## ZrTaBSn (P3m1)
OFR2 results
density of states within about 0.4 eV of the Fermi level: 0.407 states/eV per atom

## HfVRuNi (P4mm)
TASK results
computed band gap: 0.0 eV

## triclinic C6H5NO2 (P-1), external pressure of 0.5 GPa
rVV10 results
computed smallest direct gap: 3.133 eV

## hexagonal Ag3Pt2Y3 (P-62m)
HSE06 results
computed band gap: 0.0 eV

## Ti2MoTe6 (P-6m2), on the lattice of W2MoTe6
r²SCAN+rVV10 results
density of states within about 0.2 eV of the Fermi level: 0.312 states/eV per atom

## Ti4InAs3 (P63/mmc)
r²SCAN results
lattice constant a: 3.595 Å
lattice constant c: 26.24 Å
density: 6.006 g/cm³
mean distance to the nearest neighbour: 2.581 Å
shortest distance from In to its first shell of neighbours: 2.964 Å
longest distance from In to its first shell of neighbours: 2.964 Å

## rhombohedral MgB2GeO6 (R-3), external pressure of 4 GPa
r²SCAN results
median energy of the optical transitions: 13.04 eV

## orthorhombic Sr2Ba2NaB3N6 (Fmmm)
r²SCAN results
formation energy: -1.2 eV/atom

## Tl6WO12 (R-3), +6.75% shear strain between [11-20] and [0001]
HSE06 results
computed band gap: 1.3 eV

## CoPd5 (R32), -3% biaxial strain in the (0001) plane
LDA results
density of states within about 0.2 eV of the Fermi level: 1.320 states/eV per atom
spin polarisation near the Fermi level: -51.27 %
largest spin moment on one atom: 2.062 μB

## γ-tellurium dioxide (P2_12_12_1), under +2.25% shear between [010] and [100]
optB88-vdW results
hole mass (harmonic mean over directions): 4.063 m_e

## BaSnS3 (Cmcm)
r²SCAN+SOC results
hole mass (harmonic mean over directions): 0.571 m_e

## trigonal Zr2MoSe3Te3 (P3m1)
rev-vdW-DF2 results
formation energy: -0.7 eV/atom

## PtNi7 (P-6m2), -1.2% biaxial strain in the (0001) plane
HSE06 results
computed band gap: 0.0 eV

## Mg2CdZnSe4 (Cm)
PET-MAD-S 1.6 (machine-learned potential) results
volume: 26 Å³/atom

## trigonal Bi2Zn (P-3m1), under +1.8% shear between [1-100] and [0001]
r²SCAN results
remark: doubtful: the cells may differ in a second way, such as a distortion that only some of them made, so their differences needn't come from the stated change
density of states within about 0.2 eV of the Fermi level: 0.371 states/eV per atom